Relaxed structures from a DFT study of a free-standing 0.48 nm diameter [110] nanowire of W2N (I41/amd); 9 atoms per repeat

They can include metastable forms, forms that only their symmetry keeps from distorting, and reference structures, such as a clean host or a free molecule. Many lattices were held, and may come from another functional.

A wire (3 N and 6 W atoms), relaxed in PBEsol:
9
Lattice="6.0761 0 0 0 14.7 0 0 -7.35 12.7306" pbc="T F F"
N 6.014 3.782 4.698
W 1.722 2.826 5.411
W 4.192 4.48 5.352
W 1.254 5.103 5.748
W 4.933 2.292 5.79
W 3.032 3.569 7.355
W 0.186 3.556 7.528
N 1.508 5.025 7.647
N 4.636 2.442 7.759

A wire (3 N and 6 W atoms), relaxed in PBEsol:
9
Lattice="6.0761 0 0 0 14.7 0 0 -7.35 12.7306" pbc="T F F"
N 0 3.675 4.691
W 1.739 2.785 5.436
W 4.337 4.565 5.436
W 4.853 2.299 5.735
W 1.223 5.051 5.735
W 3.038 3.675 7.363
W 0 3.675 7.512
N 4.58 2.383 7.689
N 1.496 4.968 7.689

A wire (3 N and 6 W atoms), relaxed in r2SCAN:
9
Lattice="6.0761 0 0 0 14.7 0 0 -7.35 12.7306" pbc="T F F"
N 6.016 3.785 4.66
W 4.208 4.456 5.342
W 1.739 2.844 5.393
W 4.931 2.278 5.79
W 1.243 5.122 5.764
W 3.021 3.546 7.368
W 0.199 3.548 7.53
N 1.485 5.045 7.66
N 4.638 2.45 7.78
